Calculated properties

[r2SCAN+rVV10] C₃₂H₂₆N₂O₂S₄ (space group P-1): heat of formation = -0.07 eV per atom
[DFT (r2SCAN)] CaLa₆Sc (space group P4/mmm): heat of formation = 0.04 eV per atom
[DFT (r2SCAN)] Ru₂PtAl₃ (space group P4/mmm): heat of formation = -0.90 eV per atom
[r2SCAN+rVV10] Sr₈AsP₅ (space group I-4): heat of formation = -1.25 eV per atom
[r2SCAN+U+rVV10] Rb₃Cu₂MnBr₈ (space group P-3m1): heat of formation = -1.24 eV per atom
[r2SCAN+rVV10] Ag₂AuBr₆ (space group P2₁/c): heat of formation = -0.28 eV per atom
[DFT (r2SCAN)] LaIn5 (space group Immm): heat of formation = -0.39 eV per atom
[DFT (r2SCAN)] Pd₂PtGe (space group P4/mmm): heat of formation = -0.32 eV per atom
[DFT (r2SCAN)] Mg₇(HAsO₄)₄(AsO₄)₂ (space group P-1): heat of formation = -1.98 eV per atom
[DFT (r2SCAN)] SrCu₄P₃ (space group P4/mmm): heat of formation = -0.46 eV per atom
[r2SCAN+rVV10] Sr₃SnS₄ (space group I4/mmm): heat of formation = -1.97 eV per atom
[DFT (r2SCAN)] Ti₃Ni₂Si₄ (space group C2/m): heat of formation = -0.71 eV per atom